| Formula | Symmetry | Case | Theory | DOS near EF (about ±0.2 eV) [states/eV per atom] |
|---|---|---|---|---|
| tetragonal GeScInSe4 | I-4m2 | uniaxially strained by -3% along [001], zero transverse strain | optB88-vdW | 0.194 |